We ran DFT (PBEsol) on Cd$_2$GaKSe$_4$ in I$\bar{4}$ (remark: doubtful) and found that its static dielectric constant is 11.